formula	case	functional	remark	result
silylation Pt(CH3)2(cod) + SiH2Cl2 = Pt(SiHCl2)(CH3)(cod) + CH4, gas phase	cod: 1,5-cyclooctadiene	PW6B95-D3(BJ)//ωB97X-D3(BJ)	not checked against measurements	ΔH_TS (298 K, singlet, step 2 of 2, vs. separated reactants) 39.8 kJ mol⁻¹
Si(100)-(2×1) with the dangling bond of each dimer atom saturated by H	band of the skeletal bend at N bonded to two C and Mo (mixed with the skeletal bend at Mo bonded to three N and Si; Mo-N stretch of N bonded to two C and Mo; one mode per cell) at the reacting site after the step Si-H* + Mo(NtBu)2(NMe2)2 → Si-Mo(NtBu)2(NMe2)* + HNMe2, lateral cell size 1.2 nm²	PBEsol	not checked against measurements; the product may have lower forms; less sure, as it couples to atoms that were held; rough, from few k-points	infrared intensity per cell, sum of the two in-plane polarizations 0.5 km/mol
ligand redistribution Hf(CH3)I3(g) + Al(CH3)3(g) → Hf(CH3)2I2(g) + Al(CH3)2I(g)	-	collision-limit rate theory on ωB97M-V//ωB97X-D3(BJ)	not checked against measurements; no saddle was found, and the real rate may be far lower	log₁₀ of the upper-bound fraction of reactive collisions at 100 °C (infinite-pressure limit) -1.6; log₁₀ of the upper-bound fraction of reactive collisions at 200 °C (infinite-pressure limit) -1.0; log₁₀ of the upper-bound fraction of reactive collisions at 300 °C (infinite-pressure limit) -0.7; log₁₀ of the upper-bound fraction of reactive collisions at 400 °C (infinite-pressure limit) -0.5
CH2(ads) on Rh(111) (1.9 CH3C5H4/nm² preadsorbed)	simulation cell of 1.57 nm² in the surface plane	r²SCAN+rVV10//rev-vdW-DF2	the same calculation in rev-vdW-DF2 missed its lab check on clean surfaces; the slab's lower magnetic state isn't used	ΔE_f [CH4(g)/H2(g) reference] 0.75 eV